According to ωB97M-V/SMD//B3LYP-D4, the intermediate in the aqueous cleavage of the Ge-O bond of Ge(GeH3)3-OGeH3 (a cluster model of germanium's native oxide) by H3PO4 (3 further explicit waters, etchant at 1 mol/L, associative path; at this point: adduct) has a Wiberg index of the scissile Ge–O bond to the leaving group of 0.19, a central Ge atomic charge (IAO) of 0.39 e and an IAO partial charge of the leaving oxygen atom of -0.83 e.

According to ωB97M-V/SMD//B3LYP-D4, the first intermediate in the aqueous cleavage of the Ge-O bond of Ge(OH)3-OSiH3 (a cluster model of SiGe's oxide) by H3PO4 (1 further explicit water, etchant at 1 mol/L, associative path; at this point: adduct) has a Wiberg index of the scissile Ge–O bond to the leaving group of 0.63, a central Ge atomic charge (IAO) of 1.75 e and an IAO partial charge of the leaving oxygen atom of -1.01 e.

According to ωB97M-V/SMD//B3LYP-D4, the intermediate in the aqueous cleavage of the Ge-O bond of Ge(GeH3)(OH)2-OGeH3 (a cluster model of germanium's native oxide) by F⁻ (3 further explicit waters, etchant at 1 mol/L, associative path; at this point: adduct) has a Wiberg index of the scissile Ge–O bond to the leaving group of 0.55, a central Ge atomic charge (IAO) of 1.36 e, an IAO partial charge of the leaving oxygen atom of -0.92 e and a Wiberg bond order (WBO) of the new germanium–fluorine bond of 0.39.